Computed values

## thallium arsenic selenide (R3m)
HSE06@PBE results
calculated band gap: 1.19 eV
observed: band gap = 1.3 eV

## CoSn, (101̄0) slab, ca. 10 Å thick, outermost tin exchanged for lead
HSE06 results
calculated band gap: 0.00 eV

## FePb2C6N6 (P-3), sheet, 2 layers
LDA results
calculated band gap: 3.36 eV

## CrMo, (110) slab, ca. 10 Å thick, outermost chromium exchanged for iron
r2SCAN results
calculated band gap: 0.00 eV

## ordered Sr₀.₂₅Ca₀.₇₅ZrO₃ (Pm)
rSCAN results
calculated band gap: 4.48 eV

## LaN₄Na₂Tc (C2)
HSE06 results
calculated band gap: 2.23 eV

## AlIrRuTi, (110) slab, ca. 11 Å thick, outermost aluminum exchanged for thallium
PBEsol results
calculated band gap: 0.00 eV

## Ga₄RhSc₅ (P4/mmm), (1 1 0) facet, 9.3 Å slab
HSE12 results
calculated band gap: 0.00 eV